ωB97M-V//ωB97X-D3(BJ) run on gaseous RhCp(CO)(NMe3), name: carbonyl(cyclopentadienyl)(trimethylamine)rhodium (remark: not checked against measurements) finished: vertical ionization energy = 6.28 eV, adiabatic ionization energy = 6.02 eV, adiabatic electron affinity = 0.13 eV, anion vertical detachment energy = 1.27 eV
ωB97M-V//ωB97X-D3(BJ) run on gaseous SnH2Me2, name: dihydridodimethyltin (remark: not checked against measurements) finished: vertical ionization energy = 10.16 eV, adiabatic ionization energy = 9.15 eV
CCSD(T)//ωB97X-D3(BJ) run on gaseous SnF3, name: tin trifluoride (remark: not checked against measurements) finished: vertical ionization energy = 11.18 eV, adiabatic ionization energy = 10.09 eV, vertical electron affinity = 3.58 eV, adiabatic electron affinity = 4.18 eV, anion vertical detachment energy = 4.72 eV
PBE0-D3(BJ)//ωB97X-D3(BJ) run on gaseous BH3(NHMe2), name: (dimethylamine)trihydridoboron (remark: not checked against measurements) finished: vertical ionization energy = 10.15 eV, adiabatic ionization energy = 8.68 eV
r2SCAN-D4//ωB97X-D3(BJ) run on gaseous GeMe3(NHtBu), name: (tert-butylamino)trimethylgermane (remark: not checked against measurements) finished: vertical ionization energy = 7.72 eV, adiabatic ionization energy = 7.26 eV
ωB97M-V//ωB97X-D3(BJ) run on gaseous SnH2Cl2, name: dichlorodihydridotin (remark: not checked against measurements) finished: vertical ionization energy = 11.38 eV, adiabatic ionization energy = 10.67 eV, adiabatic electron affinity = 1.39 eV, anion vertical detachment energy = 3.11 eV
ωB97M-V//ωB97X-D3(BJ) run on gaseous HfCp(NMe2)2, name: (cyclopentadienyl)bis(dimethylamido)hafnium (remark: not checked against measurements) finished: vertical ionization energy = 5.42 eV, adiabatic ionization energy = 5.22 eV
r2SCAN-D4//ωB97X-D3(BJ) run on gaseous GeH2(AsH3), name: (arsine)dihydridogermanium (remark: not checked against measurements) finished: vertical ionization energy = 8.24 eV, adiabatic ionization energy = 7.58 eV, adiabatic electron affinity (the anion is rearranged) = 0.93 eV, anion vertical detachment energy (the anion is rearranged) = 1.96 eV
B2GP-PLYP-D3(BJ)//ωB97X-D3(BJ) run on gaseous PPhCl2, name: dichloro(phenyl)phosphine (remark: not checked against measurements) finished: vertical ionization energy = 9.41 eV, adiabatic ionization energy = 8.56 eV, vertical electron affinity = 0.02 eV, adiabatic electron affinity = 1.09 eV, anion vertical detachment energy = 3.43 eV
CCSD(T)//ωB97X-D3(BJ) run on gaseous SnMe(NMe2), name: (dimethylamido)(methyl)tin (remark: not checked against measurements) finished: vertical ionization energy = 8.04 eV, adiabatic ionization energy = 7.63 eV, vertical electron affinity = 0.22 eV, adiabatic electron affinity = 0.44 eV, anion vertical detachment energy = 0.68 eV
PBE0-D3(BJ)//ωB97X-D3(BJ) run on gaseous LaO(OH), name: hydroxooxolanthanum (remark: not checked against measurements) finished: vertical ionization energy = 8.36 eV, adiabatic ionization energy = 8.03 eV, vertical electron affinity = 0.70 eV, adiabatic electron affinity = 0.67 eV, anion vertical detachment energy = 0.81 eV
ωB97M-V//ωB97X-D3(BJ) run on gaseous YBr, name: yttrium monobromide (remark: not checked against measurements) finished: vertical ionization energy = 6.58 eV, adiabatic ionization energy = 6.55 eV, vertical electron affinity = 0.46 eV, adiabatic electron affinity = 0.61 eV, anion vertical detachment energy = 0.69 eV